First-principles data

Formula	System	Functional	Remark	Result
gaseous ZrCp(OH)	name: (cyclopentadienyl)(hydroxo)zirconium	ωB97M-V//ωB97X-D3(BJ)	-	spin multiplicity of the lowest electronic state 3
gaseous TaH2⁺	cation of: tantalum dihydride	ωB97M-V//ωB97X-D3(BJ)	-	spin multiplicity of the lowest electronic state 3
gaseous Fe(CO)5⁺	cation of: pentacarbonyliron	ωB97M-V//ωB97X-D3(BJ)	-	spin multiplicity of the lowest electronic state 2
gaseous WCp2H2⁻	anion of: bis(cyclopentadienyl)dihydridotungsten	ωB97M-V//ωB97X-D3(BJ)	the ion is at best metastable	spin multiplicity of the lowest electronic state 2
gaseous Rh(SiH3)	name: (silyl)rhodium	ωB97M-V//ωB97X-D3(BJ)	-	spin multiplicity of the lowest electronic state 3
gaseous MoCl2Br3⁺	cation of: tribromodichloromolybdenum	ωB97M-V//ωB97X-D3(BJ)	a ground state's spin is unsure	spin multiplicity of the lowest electronic state 1
gaseous NbO(NH2)2⁺	cation of: diamidooxoniobium	ωB97M-V//ωB97X-D3(BJ)	-	spin multiplicity of the lowest electronic state 1
gaseous SiBr3	-	ωB97M-V//PBE0-D3(BJ)	-	ground-state spin multiplicity, M = 2S + 1 2
gaseous Si(N(CH3)2)3	-	ωB97M-V//ωB97X-D3(BJ)	-	spin multiplicity M of the ground electronic state 2
gaseous SnH(OMe)2⁺	cation of: hydridodimethoxotin	ωB97M-V//ωB97X-D3(BJ)	-	spin multiplicity of the lowest electronic state 1
gaseous La(iPrCp)⁻	anion of: (isopropylcyclopentadienyl)lanthanum	ωB97M-V//ωB97X-D3(BJ)	-	spin multiplicity of the lowest electronic state 2
gaseous Ir(EtCp)(C2H4)⁺	cation of: (ethylcyclopentadienyl)(ethylene)iridium	ωB97M-V//ωB97X-D3(BJ)	-	spin multiplicity of the lowest electronic state 2
gaseous Ir(C5Me5)(C2H4)2	-	ωB97M-V//PBE0-D3(BJ)	-	ground-state spin multiplicity, M = 2S + 1 1
gaseous W(C2Me2)(CO)4⁺	cation of: (2-butyne)tetracarbonyltungsten	ωB97M-V//ωB97X-D3(BJ)	-	spin multiplicity of the lowest electronic state 2
gaseous YO⁺	cation of: yttrium monoxide	ωB97M-V//ωB97X-D3(BJ)	-	spin multiplicity of the lowest electronic state 1
gaseous NiF(dmamp)	name: (1-dimethylamino-2-methyl-2-propoxo)fluoronickel	ωB97M-V//ωB97X-D3(BJ)	-	spin multiplicity of the lowest electronic state 3
gaseous Ni(HCOO)Cp	-	ωB97M-V//ωB97X-D3(BJ)	-	spin multiplicity M of the ground electronic state 3
gaseous PtCl⁺	cation of: platinum monochloride	ωB97M-V//ωB97X-D3(BJ)	-	spin multiplicity of the lowest electronic state 3
gaseous Si(O)(NH2)3	-	ωB97M-V//ωB97X-D3(BJ)	-	spin multiplicity M of the ground electronic state 2
gaseous TaI2⁺	cation of: tantalum diiodide	ωB97M-V//ωB97X-D3(BJ)	-	spin multiplicity of the lowest electronic state 3
gaseous Hf(NH2)(NMe2)	name: amido(dimethylamido)hafnium	ωB97M-V//ωB97X-D3(BJ)	-	spin multiplicity of the lowest electronic state 1
gaseous PS2⁺	rearranged, cation of: phosphorus disulfide	ωB97M-V//ωB97X-D3(BJ)	-	spin multiplicity of the lowest electronic state 1
gaseous TaCl2Br2⁻	anion of: dibromodichlorotantalum	ωB97M-V//ωB97X-D3(BJ)	-	spin multiplicity of the lowest electronic state 3
gaseous Pt(OH)2⁺	cation of: dihydroxoplatinum	ωB97M-V//ωB97X-D3(BJ)	a ground state's spin is unsure	spin multiplicity of the lowest electronic state 2